Computed values

| formula | space group | case | functional | result |
|---|---|---|---|---|
| trigonal Bi2HgAgSr2 | P3m1 | 1/1 superlattice | PET-MAD-S 1.6 (machine-learned potential) | G_H 16.43 GPa; Hill Young's modulus E_H 42.68 GPa; highest phonon frequency at q = 0 for the cell used in the calculation 117.5 cm⁻¹; ν_H 0.299; polycrystalline P-wave velocity 2.677 km s⁻¹; transverse elastic wave velocity in the polycrystal 1.434 km s⁻¹ |
| tetragonal IrCoZr4 | I422 | - | PET-OMat-S (machine-learned potential) | G_H 22.06 GPa; Hill Young's modulus E_H 62.68 GPa; elastic constant C11 166.4 GPa; elastic constant C12 140.4 GPa; elastic constant C13 100.1 GPa; elastic constant C33 173.7 GPa |